DFT results

At the r2SCAN+SOC level, the NdAsO4 (001) surface (I41/a) (d_slab = 5.7 Å) shows an electron affinity of 4.79 eV. At the HSE06+D3(BJ) level, a nanosheet of ZrSnSe4 (Pmn21) (layer number N = 1) (remark: doubtful) shows an electron affinity of 5.94 eV.